DFT results

DFT-r2SCAN run on Sr2PdZn [R3m] (remark: without LO-TO splitting) finished: highest phonon wavenumber at q = 0 (without LO–TO splitting) = 184 cm⁻¹
PET-OMat-S (machine-learned potential) run on rhombohedral Zr2WV3 [R-3m] (remark: without LO-TO splitting) finished: highest phonon wavenumber at q = 0 (without LO–TO splitting) = 287 cm⁻¹